Simulation summary

Crystal & Case & Theory & Remark & Result \\
\hline
Al(CH$_{3}$)$_{2}$Cl/Rh(100) adsorption system & - & r²SCAN+rVV10//rev-vdW-DF2 & the same calculation in rev-vdW-DF2 missed its lab check; some starts fell apart, so it may be short-lived & adsorption energy E$_{ads}$ (negative = bound) -2.72 eV; E$_{form}$ using solid Al and CH$_{4}$, HCl and H$_{2}$ gases as references -2.49 eV \\
Ti(N(CH3)2)2Cl2 adsorbed on Al-terminated γ-TiAl(110) precovered with 7.3 Cl per nm² & 1.37 nm² cell & r²SCAN+rVV10//rev-vdW-DF2 & the same calculation in rev-vdW-DF2 missed its lab check on clean surfaces; the surface itself rearranges; the layer rearranges into a lower form than its reference; the layer has a lower arrangement that the search missed; the search may have missed a lower arrangement of the layer; may include a further rebuilding of the surface; the layer is metastable; the slab's lower magnetic state isn't used & adsorption energy E$_{ads}$ (negative = bound) -0.93 eV \\